Simulation summary

Crystal, Symmetry, Case, Functional, Result
La2NiCu, "Amm2, no. 38", -, hybrid DFT (HSE06), N(E) within ~0.2 eV of EF 0.765 states/eV per atom; Fermi-surface average of vF 3.496 10⁵ m/s; Hill-averaged shear modulus GH 9.81 GPa; modulus of elasticity (Hill average) 27.49 GPa; polycrystalline Poisson's ratio ν (Hill average) 0.401; vL (polycrystal) 2.963 km/s
L12 TaRh3, Pm-3m, "-3.6% uniaxial strain along [110], other dimensions held", hybrid DFT (HSE06), N(E) within ~0.2 eV of EF 0.325 states/eV per atom; Fermi-surface average of vF 7.255 10⁵ m/s; E(ε) − E(0) 36.10 meV/atom; uniaxial stress (tension positive) -23.82 GPa
SrZn3Ga, "I4mm, no. 107", -, hybrid DFT (HSE06), N(E) within ~0.2 eV of EF 0.371 states/eV per atom
LaScNi2, Amm2, -, DFT (r2SCAN), N(E) within ~0.2 eV of EF 0.692 states/eV per atom; Fermi-surface average of vF 3.500 10⁵ m/s; Drude plasma energy ħω_p averaged over directions 3.683 eV; orientation-averaged ρλ product 14.98 10⁻¹⁶ Ω m²